BaAg$_{2}$GaGe (barium silver gallium germanide) [P4/nmm], (100) surface plane, 9.1 Å thick film by DFT-LDA → surface energy 1.06 J m-2
Ba3Sr3Ca [P63/m], (0001) surface, 3.4 Å film by r2SCAN+SOC (remark: doubtful: it includes the strain energy of another functional's geometry) → surface energy 0.38 J m-2
ordered Ta$_{0.5}$Nb$_{0.5}$C(001) surface [I4$_{1}$/amd], 4.4 Å thick film by vdW-DF (remark: doubtful: it includes the strain energy of another functional's geometry) → surface energy 1.61 J m-2
Sc-Ir-Ag compound Sc$_{2}$IrAg [Fm$\bar{3}$m], (110) surface plane, 4.6 Å thick film by HSE12s+SOC (remark: doubtful: it includes the strain energy of another functional's geometry) → surface energy 1.28 J m-2
PrMn$_{2}$Ge$_{2}$ (praseodymium manganese germanide) [I4/mmm], (100) surface plane, 3.9 Å thick film by mBEEF (remark: doubtful: it includes the strain energy of another functional's geometry) → surface energy 1.19 J m-2
SrAl$_{2}$As$_{2}$ (strontium aluminum arsenide) [P6$_{3}$/mmc], (11$\bar{2}$0) surface plane, 8.0 Å thick film by vdW-DF2 (remark: doubtful: it includes the strain energy of another functional's geometry) → surface energy 0.78 J m-2
ordered Hg$_{0.4}$Zn$_{0.6}$S(100) surface [Imm2], 7.8 Å thick film by PET-OMat-S (machine-learned potential) → surface energy 0.26 J m-2
As1 Ba1 Mn2 P1(100) surface [I4mm], 7.6 Å thick film by DFT (PBEsol) → surface energy 1.34 J m-2
Pt-Zn compound PtZn$_{3}$ [I4/mmm], (100) surface plane, 3.7 Å thick film by MACE-MPA-0 (machine-learned potential) → surface energy 0.95 J m-2
Sc-Ni-Zn compound Sc$_{2}$Ni$_{3}$Zn [P6$_{3}$/mmc], (10$\bar{1}$0) surface plane, 4.3 Å thick film by r2SCAN meta-GGA → surface energy 1.77 J m-2
Na2 O4 P1 Tl1(100) surface [I$\bar{4}$2m], 14.1 Å thick film by HSE06 hybrid DFT → surface energy 0.49 J m-2
TaSi2C3 [Cmc21], (110) surface, 9.8 Å film by r2SCAN+SOC → surface energy 2.52 J m-2
Ba$_{5}$O$_{4}$ (barium oxide) [I4/m], (100) surface plane, 8.7 Å thick film by r2SCAN meta-GGA → surface energy 0.36 J m-2
Ag-In-Bi compound AgInBi [Immm], (100) surface plane, 6.2 Å thick film by HSE03 (remark: doubtful: it includes the strain energy of another functional's geometry) → surface energy 0.51 J m-2
AgCuSb (silver copper antimonide) [P4/nmm], (100) surface plane, 12.5 Å thick film by HISS (remark: doubtful: it includes the strain energy of another functional's geometry) → surface energy 0.68 J m-2
ZrNiGe (zirconium nickel germanide) [Pnma], (010) surface plane, 5.8 Å thick film by PET-OMat-S (machine-learned potential) → surface energy 1.92 J m-2
Ba-Pt-In compound BaPt$_{2}$In [P6$_{3}$/mmc], (10$\bar{1}$0) surface plane, 4.0 Å thick film by HSE06 hybrid DFT (remark: doubtful: it includes the strain energy of another functional's geometry) → surface energy 1.02 J m-2
Fe-Ga compound Fe$_{2}$Ga$_{3}$ [P$\bar{3}$m1], (0001) surface plane, 9.8 Å thick film by HSEsol (remark: doubtful: it includes the strain energy of another functional's geometry) → surface energy 1.85 J m-2
Pb3 S2 Se1(100) surface [Immm], 8.4 Å thick film by DFT (PBEsol) → surface energy 0.36 J m-2
InAl$_{2}$Sb$_{3}$ (indium aluminum antimonide) [C2], (100) surface plane, 20.0 Å thick film by DFT (PBEsol) → surface energy 0.54 J m-2
Sc-Pt-Al compound ScPtAl [Pnma], (001) surface plane, 15.0 Å thick film by SevenNet-l3i5 (machine-learned potential) → surface energy 1.25 J m-2
Sr-Zn-In-Sn compound SrZnIn$_{2}$Sn [I4mm], (100) surface plane, 9.5 Å thick film by HSE12s (remark: doubtful: it includes the strain energy of another functional's geometry) → surface energy 0.53 J m-2
Cu1 Sb1 Se3 Sn1(100) surface [P2$_{1}$/m], 8.1 Å thick film by SevenNet-l3i5 (machine-learned potential) → surface energy 0.10 J m-2
Ga2GeTe [I-42d], (110) surface, 12.6 Å film by r2SCAN+rVV10 (remark: doubtful: it includes the strain energy of another functional's geometry) → surface energy 0.73 J m-2
RbAgInCl$_{6}$ (rubidium silver indium chloride) [C2], (100) surface plane, 13.8 Å thick film by r2SCAN meta-GGA → surface energy 0.14 J m-2
Rh-Pt-In compound Rh$_{2}$PtIn [I4/mmm], (100) surface plane, 4.0 Å thick film by MS-B86bl (remark: doubtful: it includes the strain energy of another functional's geometry) → surface energy 1.67 J m-2
AuAg4Al [Cmmm], (100) surface, 7.8 Å film by WC → surface energy 1.31 J m-2
Ti-Nb-Mo compound TiNbMo$_{2}$ [Fm$\bar{3}$m], (110) surface plane, 8.9 Å thick film by r2SCAN meta-GGA → surface energy 2.43 J m-2
KTlAu2Te2 [P-3m1], (11-20) surface, 4.7 Å film by DFT (PBEsol) → surface energy 0.22 J m-2
Sc3Rh2Ag [P4/mmm], (110) surface, 9.0 Å film by BEEF-vdW (remark: doubtful: it includes the strain energy of another functional's geometry) → surface energy 1.33 J m-2
Y2Ni2Te [P-6m2], (11-20) surface, 6.0 Å film by HSE03 (remark: doubtful: it includes the strain energy of another functional's geometry) → surface energy 1.07 J m-2
Co-Cu-In compound CoCuIn$_{3}$ [P3m1], (11$\bar{2}$0) surface plane, 4.4 Å thick film by DFT-LDA (remark: doubtful: it includes the strain energy of another functional's geometry) → surface energy 1.23 J m-2